Calculated properties

Mg3Te2Se (#9) by r2SCANh => magnetic moment 0.00 μB per atom
Co2BeB2 (P4/mbm) by r²SCAN => magnetic moment 0.36 μB per atom
CaZr4S8 (calcium zirconium sulfide) (#166) by r2SCAN+rVV10 => magnetic moment 0.00 μB per atom
Ca2Te3O8 (#15) by r²SCAN => magnetic moment 0.00 μB per atom